Computed values

Task: estimate the MACE-MPA-0 (machine-learned potential) result for V5Ni (P2/m).
Answer: Γ-point frequency of the computational cell's topmost phonon branch 239.8 cm-1

Q: What does DFT-PBEsol give for MnHgCl₂ (C2/m, #12) (+2.4% biaxial strain in the (010) plane, other dimensions held)?
A: The Γ-point frequency of the computational cell's topmost phonon branch is 255.6 cm-1, the maximum atom-resolved spin moment is 4.406 μ_B, the energy difference ΔE with respect to the unstrained lattice is 2.307 meV per atom and the average in-plane stress (tensile positive) is 0.562 GPa.

Q: What does MACE-MPA-0 (machine-learned potential) give for FeNi3 (P4/mmm) (remark: not the ground state)?
A: The Γ-point frequency of the computational cell's topmost phonon branch is 267.6 cm-1.

Task: estimate the DFT-r2SCAN result for CsZnSbBrCl₅ (P1, #1).
Answer: Γ-point frequency of the computational cell's topmost phonon branch 261.5 cm-1

Q: What does DFT-PBEsol give for Rb₃AgMg₄Sb₄ (I4mm, #107)?
A: The Γ-point frequency of the computational cell's topmost phonon branch is 297.3 cm-1.

Q: What does HSE06+D3 give for hafnium tetrabromide (P2/c, #13)?
A: The Γ-point frequency of the computational cell's topmost phonon branch is 254.2 cm-1.

Q: What does DFT-PBEsol give for Na₂AuCoO₄ (Cm, #8) (+1.5% biaxial strain in the (100) plane) (remark: doubtful: it relaxed to a cell whose proportions differ from the given one's by over 8%)?
A: The Γ-point frequency of the computational cell's topmost phonon branch is 657.8 cm-1, the maximum atom-resolved spin moment is 1.457 μ_B, the energy difference ΔE with respect to the unstrained lattice is 1.792 meV per atom and the average in-plane stress (tensile positive) is 1.323 GPa.

Task: estimate the PET-MAD-S 1.6+D3(BJ) (machine-learned potential) result for LaSeAt (R3̄m, #166).
Answer: Γ-point frequency of the computational cell's topmost phonon branch 181.4 cm-1

Task: estimate the MACE-MPA-0 (machine-learned potential) result for ZnCdAs₂O₇ (Cc, #9).
Answer: Γ-point frequency of the computational cell's topmost phonon branch 878.7 cm-1

Task: estimate the DFT-PBEsol result for BeCdZn₂Te₄ (Cm, #8).
Answer: Γ-point frequency of the computational cell's topmost phonon branch 446.8 cm-1 and BeZnTe₂–CdZnTe₂ mixing energy (Cm endmembers as reference) 22.59 meV per atom

Q: What does r2SCAN+D3(BJ) give for Cs₂KYNb₂O₈ (P3m1, #156)?
A: The Γ-point frequency of the computational cell's topmost phonon branch is 895.8 cm-1.

Task: estimate the DFT-r2SCAN result for W₃Si₅Ge (C2, #5).
Answer: Γ-point frequency of the computational cell's topmost phonon branch 416.2 cm-1 and WSi₂–WGe₂ mixing energy (P6222 endmembers as reference) 17.41 meV per atom

Q: What does DFT-r2SCAN give for ordered Sn₀.₇₅Ge₀.₂₅S₂ (P1, #1)?
A: The Γ-point frequency of the computational cell's topmost phonon branch is 411.3 cm-1 and the SnS₂–GeS₂ mixing energy (P21 endmembers as reference) is -8.076 meV per atom.

Task: estimate the DFT-r2SCAN result for BaSr₅Si₂O₁₀ (Fmm2, #42).
Answer: Γ-point frequency of the computational cell's topmost phonon branch 938.7 cm-1 and Ba₃SiO₅–Sr₃SiO₅ mixing energy (I4/mcm endmembers as reference) 23.31 meV per atom

Task: estimate the PET-MAD-S 1.6 (machine-learned potential) result for ε-dititanium nitride (P4₂/mnm, #136).
Answer: Γ-point frequency of the computational cell's topmost phonon branch 633.1 cm-1

Task: estimate the DFT-r2SCAN result for In2AlGaSe6 (P1).
Answer: Γ-point frequency of the computational cell's topmost phonon branch 402.4 cm-1 and InAlSe₃–InGaSe₃ mixing energy (Cc endmembers as reference) 0.455 meV per atom

Task: estimate the PET-OMAD-S (machine-learned potential) result for SrCaSb₂N₂ (Pm, #6).
Answer: Γ-point frequency of the computational cell's topmost phonon branch 655.2 cm-1 and CaSbN–SrSbN mixing energy (P21/m endmembers as reference) 21.21 meV per atom

Task: estimate the DFT-r2SCAN result for B4 magnesium sulfide.
Answer: Γ-point frequency of the computational cell's topmost phonon branch 347.8 cm-1

Task: estimate the DFT-HSE06 result for KI₂ (C2/m, #12).
Answer: Γ-point frequency of the computational cell's topmost phonon branch 148.8 cm-1

Q: What does EAM (force field) give for Ta₅Ag (P2/m, #10)?
A: The Γ-point frequency of the computational cell's topmost phonon branch is 184.2 cm-1.

Q: What does DFT-r2SCAN give for AgInSnSe4 (I-4)?
A: The Γ-point frequency of the computational cell's topmost phonon branch is 233.5 cm-1.

Q: What does HSE03 give for Sc2NbVSi2 (P-4m2) (remark: doubtful)?
A: The Γ-point frequency of the computational cell's topmost phonon branch is 356.1 cm-1 and the maximum atom-resolved spin moment is 1.370 μ_B.

Q: What does r2SCAN+D3(BJ)-ATM give for Na2LiInBr2Cl4 (P1)?
A: The Γ-point frequency of the computational cell's topmost phonon branch is 275.4 cm-1 and the Na₂LiInBr₆–Na₂LiInCl₆ mixing energy (R3 endmembers as reference) is -0.287 meV per atom.

Task: estimate the DFT-r2SCAN result for ordered Al₁.₂₅Ga₀.₇₅O₃ (P1, #1).
Answer: Γ-point frequency of the computational cell's topmost phonon branch 785.2 cm-1 and Ga₂O₃–Al₂O₃ mixing energy (Pbcn endmembers as reference) 1.828 meV per atom

Task: estimate the r2SCAN+D3(BJ) result for Ir₂SeSF₂ (Pm, #6).
Answer: Γ-point frequency of the computational cell's topmost phonon branch 448.8 cm-1 and IrSF–IrSeF mixing energy (R3m endmembers as reference) 0.120 meV per atom

Q: What does r2SCAN+D3(BJ)-ATM give for Cs₂AgGaF₆ (Fm3̄m, #225)?
A: The Γ-point frequency of the computational cell's topmost phonon branch is 519.0 cm-1.

Q: What does DFT-r2SCAN give for GaBN₂ (P4̄m2, #115)?
A: The Γ-point frequency of the computational cell's topmost phonon branch is 943.9 cm-1.

Task: estimate the DFT-HSE06 result for AgCuGa₂SeSTe₂ (P1, #1).
Answer: Γ-point frequency of the computational cell's topmost phonon branch 317.6 cm-1 and AgCuGa₂Se₂Te₂–AgCuGa₂S₂Te₂ mixing energy (C2 endmembers as reference) -0.855 meV per atom

Q: What does DFT-HSE06 give for Mg₂ZnCd₃Se₄Te₂ (Cm, #8)?
A: The Γ-point frequency of the computational cell's topmost phonon branch is 306.3 cm-1 and the MgZn₂Se₂Te–MgCd₂Se₂Te mixing energy (P3m1 endmembers as reference) is 6.577 meV per atom.

Q: What does SevenNet-0 (machine-learned potential) give for ScMnNiRh (Pmmm, #47)?
A: The Γ-point frequency of the computational cell's topmost phonon branch is 232.0 cm-1 and the ScMnRh₂–ScMnNi₂ mixing energy (P4/mmm endmembers as reference) is -3.449 meV per atom.

Q: What does DFT-PBEsol give for SrAuSb (F4̄3m, #216)?
A: The Γ-point frequency of the computational cell's topmost phonon branch is 154.4 cm-1.

Task: estimate the optPBE-vdW result for ZnAt₂ (C2/c, #15).
Answer: Γ-point frequency of the computational cell's topmost phonon branch 173.0 cm-1